DFT results

Ir(cyclo[C(CH$_{2}$CH$_{2}$)CHCHCHCH])(cod)* dissociation on Ir(100) (yielding Ir(cod)* + cyclo[C(CH$_{2}$CH$_{2}$)CHCHCHCH]*) (cod: 1,5-cyclooctadiene) was studied in optB88-vdW//rev-vdW-DF2 (remark: this method puts whole depositions too far uphill; an adsorbate's ring lies on the surface, and has nearly left its metal), where its ΔE of reaction with adsorbates at infinite separation equals -1.14 eV.

Within rev-vdW-DF2, the reaction Zr(CH3O)(MeCp)2(CH3)* → Zr(CH3O)(MeCp)(CH3)* + (MeCp)* on Al-terminated D023-ZrAl3(110) (remark: this method puts whole depositions too far uphill) is found to have a ΔE of reaction with adsorbates at infinite separation of -0.72 eV.

Within rev-vdW-DF2, the reaction AlI* → Al* + I* on Al-terminated Ni2Al3(10-11) (remark: this method puts whole depositions too far uphill) is found to have a ΔE of reaction with adsorbates at infinite separation of -0.48 eV.

Within r2SCAN+rVV10//rev-vdW-DF2, the reaction Co(CH3CH(CH3)NCHCNCH(CH3)CH3)* → Co* + CH3CH(CH3)NCHCNCH(CH3)CH3* on Co/Si-terminated CoSi(100) precovered with 12.8 Si per nm² (cell cross-section 1.56 nm^2) (remark: this method puts whole depositions too far uphill; the surface itself rearranges; the layer rearranges into a higher form than its reference, and a lower one may exist; the slab's lower magnetic state isn't used) is found to have a ΔE of reaction with adsorbates at infinite separation of -0.21 eV.